Calculated properties

CaBi2SeS3 (space group R3m, no. 160) was studied in DD-r²SCANH with spin-orbit coupling, where its calculated energy gap equals 0.90 eV. MnRuSi (space group Pnma) was studied in DFT-r2SCAN, where its mean atomic volume equals 14.0 Å3/atom. Within DFT-PBE, NiMn2O4 (space group Imma) is found to have a D_calc of 5.31 g/cc, a signed distance to the hull of all other phases (positive above) of 60 meV per atom, an atomization energy per atom of 4.96 eV per atom and an electronic density of states at the Fermi level N(E_F) of 0.03 per eV per atom. SrLaTaO5 (space group C2, no. 5) was studied in DFT-HSE06, where its calculated energy gap equals 5.26 eV. BaPoTeO6 (space group P-6c2) was studied in DFT-r2SCAN, where its signed distance to the hull of all other phases (positive above) equals 27 meV per atom. RbSbCl6 (space group C2/c, no. 15) was studied in DFT-PBE, where its net magnetization equals 0.00 μB/atom. Na2AgAs (space group Cmcm, no. 63) was studied in HSEsol, where its net magnetization equals 0.00 μB/atom. Within DFT-r2SCAN, CeAu2Sn (space group Fm-3m, no. 225) is found to have a shear modulus of 19 GPa and an elastic modulus (E) of 53 GPa. HgHfSe2 (space group R-3m, no. 166) was studied in DFT-r2SCAN, where its D_calc equals 7.87 g/cc, its signed distance to the hull of all other phases (positive above) equals 30 meV per atom and its atomization energy per atom equals 4.11 eV per atom. Co3Si (space group P6_3/mmc, no. 194) was studied in DFT-PBEsol, where its calculated energy gap equals 0.00 eV. In experiments on Co3Si (phase not stated), the band gap is 0 eV (metallic, no gap). Cu2CoO4 (space group P-1, no. 2) was studied in r²SCANh, where its largest site-resolved magnetic moment equals 0.68 μ_B, its μ_0M equals 0.16 T and its energy of the lowest non-ferromagnetic order relative to the ferromagnetic state equals 480 meV per magnetic atom. Sr3Mg2Cu2P4 (space group P-3m1, no. 164) was studied in DFT-r2SCAN, where its formation energy from the elements equals -1.04 eV per atom. Within PBEsol+U+V, CaFe(CO3)2 (space group R-3, no. 148) is found to have a PBEsol+U+V d-orbital weight at the VBM of 10 %, an average U value from linear response theory of 7.73 eV and an average metal–ligand intersite Hubbard V from linear response of 1.09 eV. Within DFT-r2SCAN, Li3CoO3 (space group P1, no. 1) is found to have a calculated energy gap of 1.85 eV. Li2Cu(CN)3 (space group Cm, no. 8) was studied in DFT-r2SCAN, where its D_calc equals 2.21 g/cc, its signed distance to the hull of all other phases (positive above) equals 299 meV per atom and its atomization energy per atom equals 5.05 eV per atom. KCrSe2 (space group R-3m, no. 166) was studied in DFT-HSE06, where its calculated smallest valence-to-conduction band separation at the same k-point equals 2.18 eV.